First-principles data

We ran DFT-r2SCAN on YZrSn (I4/mmm) and found that its bulk elastic modulus is 77 GPa.
When ZnTi2B2 (P-6m2) is calculated with DFT-r2SCAN, the bulk elastic modulus is 153 GPa.
We ran DFT-r2SCAN on Y6Te2S (P2_1/c) and found that its bulk elastic modulus is 58 GPa.
When TiCaAs2 (R-3m) is calculated with DFT-r2SCAN, the bulk elastic modulus is 78 GPa.
We ran r2SCAN+U on Cr2Ga4O9 (P-3c1) and found that its bulk elastic modulus is 235 GPa.
We ran DFT-r2SCAN on La2Te (I4/mmm) and found that its bulk elastic modulus is 55 GPa.
When TiGeO4 (I4_1/amd) is calculated with DFT-r2SCAN, the bulk elastic modulus is 230 GPa.
When La2GaTe (Cmcm) is calculated with r2SCAN+rVV10, the bulk elastic modulus is 57 GPa.
We ran DFT-r2SCAN on TiTc (Pm-3m) and found that its bulk elastic modulus is 217 GPa.
We ran DFT-r2SCAN on NaMn2Cl6 (C2/m) and found that its bulk elastic modulus is 25 GPa.
We ran DFT-r2SCAN on CaPd4Si3 (P21/m) and found that its bulk elastic modulus is 129 GPa.
We ran DFT-PBEsol on Hf3SnC (Cmcm) and found that its bulk elastic modulus is 146 GPa.